DFT results

PBEsol gives the (11-20) surface of alpha-MoB2 in P6/mmm (4.5 Å film) a density of states within about 0.2 eV of the Fermi level of 0.602 states/eV per atom. MACE-MPA-0+D3(BJ) (machine-learned potential) gives monoclinic ScAlO3 in C2/m an elastic Debye temperature of 710.0 K. PBE+D3(BJ) gives Zn3SSeTe in Cm a calculated band gap of 0.97 eV. PBEsol+D3(BJ) predicts that the (11-20) face of rhombohedral PbSiC2 in R3m (t_film = 3.4 Å) has an electron affinity of 4.31 eV. MACE-MPA-0 (machine-learned potential) gives the (100) face of monoclinic CoFe in C2/m (t_film = 4.2 Å) a surface energy of 2.55 J/m2. PW91 gives monoclinic Cd4MgZn3Se3Te5 in Pm a calculated band gap of 0.68 eV. RPBE gives the (100) surface of MgMnGe in P4/nmm (5.8 Å film) (remark: doubtful: it includes the strain energy of another functional's geometry) a surface energy of 1.10 J/m2. PBE predicts that a neutral Si vacancy (site 7 of 10) in trigonal GeSi5 in P3m1 (supercell size: 36 atoms, chemical potential limit: Ge-rich) has a formation energy of 3.37 eV. PBE+D4 predicts that a slab model of the (100) surface of KAlF4 (thickness ≈ 7 Å, indices referred to the ordered cell, Br substituted for the outermost F) has an electron affinity of 2.57 eV. HSE06 predicts that N-site C (site 1 of 5) in hexagonal ordered Sc0.625Al0.375N in P-6m2 (x_C = 12.5%) (remark: doubtful) has a calculated widest gap near the Fermi level of 0.935 eV. PBE predicts that tetragonal Be3MnCoZn3 in P-4m2 has a magnetic moment of 0.25 μB/atom. MACE-MPA-0+D3(BJ) (machine-learned potential) gives Mo-site Nb (next to 6 S) in trigonal ordered MoS1.5Te0.5 in P3m1 (1 out of 8) a substitution energy of -0.46 eV. PBE gives the (100) face of orthorhombic TaNi3 in Pmmn (t_film = 8.5 Å) a work function of 4.80 eV. PET-OMAD-S (machine-learned potential) gives the (11-20) surface of GaAlN2 in R-3m (4.4 Å film) a surface energy of 2.73 J/m2. LAK predicts that WC-type NbN in P-6m2 has a density of states within about 0.4 eV of the Fermi level of 0.082 states/eV per atom. LDA gives a 2D sheet of β-ZrNBr (layer count 3) an ionization potential of 6.37 eV. LDA gives a 2D sheet of monoclinic MgCaCl4 in P2/m (layer count 2) an electron affinity of 3.24 eV. PBE gives the (10-10) face of rhombohedral ordered Cd0.5Mg0.5O in R-3m (t_film = 5.4 Å) an ionization potential of 4.33 eV. PBEsol predicts that neutral Si on the Pd site in MnP-type PdSi in Pnma (supercell size: 32 atoms) has a density of states within about 0.4 eV of the Fermi level of 0.317 states/eV per atom. PBE predicts that cubic SrZrO3 has a lattice constant a of 4.175 Å, a density of 5.176 g/cm³, a mean distance to the nearest neighbour of 2.260 Å and a mean distance from Sr to its 12 nearest neighbours of 2.952 Å. As measured, SrZrO3 (Pm-3m) has a = 4.154 Å (cubic perovskite) and a density of 5.48 g/cm³ (cubic, theoretical (X-ray) density). HSE06@PBE gives the (001) face of anatase-type ZrO2 (t_film = 5.4 Å) an electron affinity of 1.63 eV. In experiments on ZrO2 (phase not stated), the electron affinity is 2.5 eV. r2SCAN gives costibite CoSbS in Pmn21 a density of states within about 0.2 eV of the Fermi level of 0.093 states/eV per atom. PBE gives the (100) face of orthorhombic PdNiSn2 in Pmn21 (t_film = 5.8 Å) a density of states within about 0.2 eV of the Fermi level of 0.572 states/eV per atom. MACE-MPA-0 (machine-learned potential) gives monoclinic HfZrGe2O8 in Pm a bulk modulus of 92 GPa.